SiH₃Cl/Mo₃Si(110) (Si termination, N(CH₃)₂ precoverage 3.7 nm⁻²), slab cell with a surface area of 1.35 nm² by rev-vdW-DF2 (remark: an adsorbed state may be short-lived; the search may have missed a lower arrangement of the layer) → shortest adsorbate-to-substrate Si–Mo bond distance 2.61 Å, shortest bond from adsorbate Si to surface Si 2.63 Å, shortest adsorbate-to-substrate H–Mo bond distance 1.83 Å, largest Si-H bond length inside the adsorbate 1.68 Å, length of the Si–Cl bond in the adsorbed state 2.15 Å